With PBE0-D3(BJ)//ωB97X-D3(BJ), we obtain for the gas-phase reaction Al(CH3CH(CH3)O)(CH3)2 + Si(OCH3)(OSiH3)3 → Al(CH3CH(CH3)O)(CH3O)(CH3) + Si(CH3)(OSiH3)3 (second reactant: a molecular model of a methoxy group; surface modeled: silica) (remark: not checked against measurements) an activation enthalpy at 298 K (from separated reactants, singlet path) of 8.1 kJ/mol.

With PBE0-D3(BJ)//ωB97X-D3(BJ), we obtain for the gas-phase oxidative addition Ru(acac)2(CO) + HCl → RuH(acac)2Cl(CO) (acac: acetylacetonate) (remark: the same calculation in ωB97M-V missed its lab check on activation energies) an activation enthalpy at 298 K (from separated reactants, singlet path) of 45.8 kJ/mol.

Calculations on the gas-phase reaction Se(NEt2)2 + H2O → Se(NEt2)(OH) + HNEt2 with PBE0-D3(BJ) (remark: not checked against measurements; the barrier from the reactants' complex may be much higher) yield an activation enthalpy at 298 K (one step, from separated reactants) of 110.4 kJ/mol and an activation entropy at 298 K and 1 bar (one step, from separated reactants) of -154 J/(mol K).

With PW6B95-D3(BJ)//ωB97X-D3(BJ), we obtain for the homogeneous gas reaction in which WF6 and Zn(C2H5)2 swap ligands to yield W(C2H5)F5 and Zn(C2H5)F (remark: not checked against measurements) an activation enthalpy at 298 K (from separated reactants, singlet path) of 48.1 kJ/mol.

Calculations on the gas-phase reaction Ge(OEt)4 + H2O → Ge(OH)(OEt)3 + EtOH with CCSD(T)//PBE0-D3(BJ) (remark: not checked against measurements; the barrier from the reactants' complex may be much higher) yield an activation enthalpy at 298 K (one step, from separated reactants) of 57.4 kJ/mol.

Calculations on the gas-phase reaction WF6 + SiH3OH → W(OSiH3)F5 + HF (second reactant: a molecular model of a lone silanol, in its smallest model; surface modeled: silica) with ωB97M-V//ωB97X-D3(BJ) (remark: not checked against measurements) yield an activation enthalpy at 298 K (from separated reactants, singlet path) of 54.9 kJ/mol.

With PBE0-D3(BJ)//ωB97X-D3(BJ), we obtain for the gas-phase protolysis MoH2Cp2 + CH3OH → MoH(CH3O)Cp2 + H2 (remark: the same calculation in ωB97M-V missed its lab check on activation energies) an activation enthalpy at 298 K (from separated reactants, singlet path) of 215.1 kJ/mol.

Calculations on the homogeneous gas reaction in which NbCl5 and SiH2I2 swap ligands to yield NbCl4I and SiH2ClI with ωB97M-V//ωB97X-D3(BJ) (remark: not checked against measurements) yield an activation enthalpy at 298 K (from separated reactants, singlet path) of 65.9 kJ/mol.